First-principles data

HfSSi [P4/nmm, #129]; GGA-PBE (remark: doubtful: it includes the strain energy of another functional's geometry); E$_{form}$: -1.14 eV per atom
PbSnCTe [R3m]; rVV10; E$_{form}$: 0.75 eV per atom